Computed values

Task: estimate the PBEsol on rescaled r2SCAN geometries result for He trapped at a vacancy in Rh (Fm-3m) (vacancies in equilibrium, under 1 bar of He, if no compound forms) (remark: not checked against measurements).
Answer: base-10 logarithm of the solid solubility of helium at 100 °C in atoms per matrix atom -56.1, base-10 logarithm of the solid solubility of helium at 400 °C in atoms per matrix atom -33.8 and base-10 logarithm of the solid solubility of helium at 800 °C in atoms per matrix atom -23.4